Al4P2AsSb in R3m by GFN1-xTB (tight binding) (remark: without LO-TO splitting) → top zone-centre optical mode 455 1/cm
In1 S1 Sb1 Te2, sheet by PET-OMAD-S (machine-learned potential) (remark: without LO-TO splitting) → top zone-centre optical mode 221 1/cm
As1 Ga2 P1 in R3m, #160 by PET-OMat-S (machine-learned potential) (remark: without LO-TO splitting) → top zone-centre optical mode 351 1/cm
ruthenium mononitride in F$\bar{4}$3m, #216 by LDA (remark: without LO-TO splitting) → top zone-centre optical mode 598 1/cm